DFT results

## rebonded SB steps on clean Si(001)-(2×1), reaction AsH2C(CH3)3(g) → AsHC(CH3)3* + H* (dissociative adsorption) at the two atoms of the upper terrace's last dimer (bare Si and bare Si), surface cell area 4.73 nm²
HSE06-D3(BJ)//r2SCAN+rVV10 results
remark: r2SCAN+rVV10 missed its lab check on barriers; a bare dimer is flat rather than buckled in some state; other bonds change too; the steps were kept buckled, though a level form with spins is lower in some methods
E_a from the adsorbed state: 0.93 eV

## O-Ru(PhEt)(Et-chd·H)* on a-TiO2 (4.1 OH per nm²), formed by reaction of Ru(PhEt)(Et-chd) with O-H*, reaction Ru(PhEt)(Et-chd·H)* + H2 → Ru(Et-chd·H)(H2)* + PhEt (with the co-reactant's H-H bond parted), 1.46 nm² surface unit cell
optB88-vdW//r2SCAN+rVV10 results
remark: not checked against measurements; a lower path may exist; from a constrained structure, not a true saddle; one patch of a glass that a learned potential made; the precursor's own reaction is doubtful
activation barrier relative to the adsorbed state: 0.54 eV
transition-state energy relative to the separated reactants: 0.41 eV

## amorphous Al2O3 with 7.2 OH/nm², reaction BCl3 → BCl2* + Cl*, 1.11 nm² surface unit cell
HSE06-D3(BJ)//r2SCAN+rVV10 results
remark: r2SCAN+rVV10 missed its lab check on barriers; includes a surface proton's move; one patch of a glass that a learned potential made; other bonds change too; the slab has a lower form
activation barrier relative to the adsorbed state: 0.46 eV

## clean Mo(110), reaction SiMe2(NMe2)2 → SiMe2(NMe2)* + NMe2* (SiMe2(NMe2)2 = bis(dimethylamino)dimethylsilane), 1.12 nm² surface unit cell
r2SCAN+rVV10 results
remark: this method missed its lab check on barriers; crowded by its periodic images
activation barrier relative to the adsorbed state: 0.10 eV
transition-state energy relative to the separated reactants: -1.74 eV

## (0001)-oriented β-Si3N4 covered by NH2 and NH species at respective areal densities of 6.0 and 6.0 per nm², etch step (*N)2SiF2 + COF2(g) → (*N)SiF3 + *N(COF) (COF2 breaking the Si-N back bond; once the site has reacted with 1 HF; the site also has a dative bond to *NH2), 1.50 nm² supercell
r2SCAN+rVV10 results
remark: this method missed its lab check on barriers
E_a (from the adsorbed state): 1.14 eV
transition-state energy relative to the separated reactants: 0.66 eV
reverse activation energy: 0.85 eV

## amorphous Si2N2O (1.7 NH2/nm², 3.4 OH/nm², 3.4 NH/nm²), reaction N-H* + MoCl5 → N-MoCl4* + HCl, 1.18 nm² surface unit cell
optB88-vdW//r2SCAN+rVV10 results
remark: r2SCAN+rVV10 missed its lab check on barriers; includes a surface proton's move; its edge-sharing tetrahedra may be unusually reactive; one patch of a glass that a learned potential made; the slab has a lower form
activation barrier relative to the adsorbed state: 0.94 eV

## α-cristobalite SiO2(101) with 4.9 Q3 silanols (single Si-OH) per nm², reaction O-H* + BBr3 → O-BBr2* + HBr (first ligand exchange), surface cell area 1.63 nm²
r2SCAN+rVV10 results
remark: this method missed its lab check on barriers
E_a from the adsorbed state: 0.32 eV
transition-state energy relative to the separated reactants: -0.49 eV
E_a,rev (from adsorbed products): 0.65 eV
overall energy barrier including desorption (largest rise from any state to a later one): 0.42 eV

## bare TiN(100), reaction [C2H3O2]* + Ru(EtCp)(dmpd) → dmpd* + [C2H3O2]Ru(EtCp)* (Ru(EtCp)(dmpd) = (2,4-dimethylpentadienyl)(ethylcyclopentadienyl)ruthenium) at a full inhibitor layer of acetic acid (bound by AcOH → C2H3O2* + ½ H2; 5.6 per nm²), 1.78 nm² cell
optB88-vdW//r2SCAN+rVV10 results
remark: not checked against measurements; from a constrained structure, not a true saddle; its electronic state is in doubt
activation barrier relative to the adsorbed state: 5.66 eV

## amorphous AlF3, ligand transfer F* + Hhfac → hfac* + HF, which hands hfac to a top Al atom (originally bonded to 5 F), 1.39 nm² cell
r2SCAN+rVV10 results
remark: this method missed its lab check on barriers; a higher saddle may lie on the way; a lower path may exist; one site of one small amorphous model; the barrier may be largely the molecule's release from another site
E_a from the adsorbed state: 1.68 eV
transition-state energy relative to the separated reactants: -0.13 eV
reverse activation barrier relative to the adsorbed products: 0.07 eV

## H-covered Si(001)-2×1, with its top two layers of Ge, reaction H* + H* → H2(g) (recombinative desorption) with one atom from each of two neighbouring top atoms that aren't dimerised (GeH-H and GeH-H), surface cell area 2.36 nm²
HSE06-D3(BJ)//r2SCAN+rVV10 with a ωB97M-V cluster correction results
remark: r2SCAN+rVV10 missed its lab check on barriers; a lower path may exist
activation barrier: 2.19 eV
E_a,rev (from adsorbed products): 2.21 eV

## otherwise clean Ge(001)-2×1, strained by −1.5% in its plane, reaction BH2* → BH* + H* (decomposition of an adsorbed fragment; the group's H moves to a surface Ge atom that is three or more bonds from its site, and its B atom bonds to a surface Ge atom that is two bonds from its site) at the two atoms of one dimer (Ge-BH2 and Ge-H), 2.48 nm² cell
HSE06-D3(BJ)//r2SCAN+rVV10 results
remark: r2SCAN+rVV10 missed its lab check on barriers; a state with two lone dangling bonds may have a lower, spin-polarized form; the surface rearranged as it relaxed
activation barrier: 2.07 eV
reverse activation energy: 1.37 eV

## clean Cu(111), reaction C2H5S* → C2H4 + SH* at a full inhibitor layer of ethanethiol (bound by EtSH → C2H5S* + ½ H2; 6.1 per nm²), 1.48 nm² surface unit cell
rev-vdW-DF2//r2SCAN+rVV10 results
remark: r2SCAN+rVV10 missed its lab check on layers' densities and losses
activation energy: 1.64 eV
reaction energy to the adsorbed products: 1.01 eV
energy of reaction to the separated products: 1.25 eV
desorption energy E_des of the gas-phase product: 0.23 eV

## clean W(110), reaction Ru(tmm)(CO)3 → Ru(CO)3* + tmm* (Ru(tmm)(CO)3 = tricarbonyl(trimethylenemethane)ruthenium), 1.13 nm² surface unit cell
r2SCAN+rVV10 results
remark: this method missed its lab check on barriers; a higher saddle may lie on the way; the adsorbed molecule has a nearly broken bond
activation barrier relative to the adsorbed state: 1.10 eV

## otherwise H-terminated 4H-SiC(000-1) with bilayer steps, reaction Br* + H* → HBr(g) (recombinative desorption) at two neighbouring atoms of a step's edge (Si-Br and Si-H), surface cell area 2.62 nm²
RPBE//r2SCAN+rVV10 results
remark: r2SCAN+rVV10 missed its lab check on barriers; a spin crossing wasn't calculated; the saddle may be that of another motion
activation barrier: 3.45 eV
E_a,rev (from adsorbed products): 0.04 eV

## clean rutile GeO2(110) surface, etch step *Ge + *OH + HF(g) → *Ge-F + H2O(g) (HF turning OH into H2O; once the site has reacted with 1 HF), surface unit cell of 1.07 nm²
r2SCAN+rVV10 results
remark: not checked against measurements; sensitive to the slab's thickness
E_a from the adsorbed state: 0.10 eV
transition-state energy relative to the separated reactants: -0.55 eV
reverse activation barrier relative to the adsorbed products: 0.09 eV

## amorphous Ta2O5 with 4.7 OH/nm², reaction OH* + AcOH → OAc* + H2O (AcOH = acetic acid), 1.27 nm² surface unit cell
rev-vdW-DF2//r2SCAN+rVV10 results
remark: r2SCAN+rVV10 missed its lab check on barriers; an approximate top, which may be no true saddle; one patch of a glass that a learned potential made; the slab has a lower form
activation barrier relative to the adsorbed state: 0.32 eV
transition-state energy relative to the separated reactants: -1.10 eV